{"formula": "CH2C(C)CH adsorbed on Ru(0001) precovered with 3.9 CN per nm²", "case": "1.02 nm² cell", "xc": "rev-vdW-DF2", "remark": "this method missed its lab check on clean surfaces", "E_f (vs. CH₄(g), H₂(g)) [eV]": 4.48, "adsorption energy relative to that on the clean surface (positive = destabilized) [eV]": 0.56}